compound; case; theory; remark; d_avg(NH–cation) for 3-fold coordination at the negative polar surface [Å]; mean atoms-in-molecules (AIM) charge of NH shared by 3 cations on the negatively poled face [e]
unsupported (0001) nanosheet of 6 cation layers taken from the wurtzite polymorph of GaN (P6_3mc); 4 each of Cl⁻ and H⁺ adsorbed on the positive and negative surfaces, respectively, per 2×2 cell of 35 Å²; r²SCAN+rVV10; "not checked against measurements; the relaxation didn't fully converge"; 1.95; -1.17